## antipolar orthorhombic (Pbca) HfO2 with La on 6.25% of the cation sites and compensating vacancies on 1.56% of the O sites, clamped to the polar phase's (111) plane at 0% biaxial strain, in its own lowest orientation, one quasi-random Hf30La2O63 cell
r2SCAN results
remark: not checked against measurements
shortest edge of the pseudocubic cell: 5.038 Å
middle edge of the pseudocubic cell: 5.103 Å
longest edge of the pseudocubic cell: 5.266 Å

## antipolar orthorhombic (Pbca) HfO2 with Sr on 3.12% of the cation sites and Mo on 3.12% of the cation sites, stress-free, one quasi-random Hf30SrMoO64 cell
LDA results
remark: not checked against measurements
shortest edge of the pseudocubic cell: 4.961 Å
middle edge of the pseudocubic cell: 5.014 Å
longest edge of the pseudocubic cell: 5.183 Å

## polar orthorhombic (Pca21) Hf0.5Zr0.5O2, clamped to the polar phase's (101) plane at +3% biaxial strain, in its own lowest orientation, one quasi-random Hf16Zr16O64 cell
r2SCAN results
remark: not checked against measurements
shortest edge of the pseudocubic cell: 5.083 Å
middle edge of the pseudocubic cell: 5.202 Å
longest edge of the pseudocubic cell: 5.296 Å

## oxygen-deficient, lanthanum-doped HfO₂ in the tetragonal P42/nmc structure (compensating vacancies on 3.12% of O sites, dopants on 12.5% of cation sites and filling one by one the adjacent cation layers stacked along b of the polar cell), Hf₂₈La₄O₆₂ supercell, cell shape and volume relaxed to zero stress
r2SCAN results
remark: not checked against measurements; the tetragonal cell is distorted, and is tetragonal only on average
shortest edge of the pseudocubic cell: 5.143 Å
middle edge of the pseudocubic cell: 5.167 Å
longest edge of the pseudocubic cell: 5.181 Å

## antipolar Pbca-ZrO₂ with 6.25% of the host cations replaced by aluminum and 6.25% by tantalum, Zr₂₈Al₂Ta₂O₆₄ SQS supercell, one configuration, matched to the polar phase's (001) plane at +2% biaxial strain, own lowest-energy orientation
r2SCAN results
remark: not checked against measurements
shortest edge of the pseudocubic cell: 4.929 Å
middle edge of the pseudocubic cell: 5.131 Å
longest edge of the pseudocubic cell: 5.401 Å

## nonpolar orthorhombic Pbcn polymorph of ZrO₂ in which Sc occupies 6.25% of the metal positions and Cl occupies 3.12% of the anion positions, 0 GPa, Zr₃₀Sc₂O₆₂Cl₂ quasirandom supercell, single configuration
r2SCAN results
remark: not checked against measurements
shortest edge of the pseudocubic cell: 5.023 Å
middle edge of the pseudocubic cell: 5.255 Å
longest edge of the pseudocubic cell: 5.726 Å

## antipolar Pbca-ZrO₂ with 6.25% of the host cations replaced by calcium and 6.25% by molybdenum, 0 GPa, Zr₂₈Ca₂Mo₂O₆₄ quasirandom supercell, single configuration
r2SCAN results
remark: not checked against measurements
shortest edge of the pseudocubic cell: 5.052 Å
middle edge of the pseudocubic cell: 5.109 Å
longest edge of the pseudocubic cell: 5.265 Å

## Pbcn-phase HfO₂ with La and V substituting 3.12% and 3.12% of the cations, respectively, 0 GPa, Hf₃₀LaVO₆₄ quasirandom supercell, single configuration
r2SCAN results
remark: not checked against measurements
shortest edge of the pseudocubic cell: 4.920 Å
middle edge of the pseudocubic cell: 5.219 Å
longest edge of the pseudocubic cell: 5.741 Å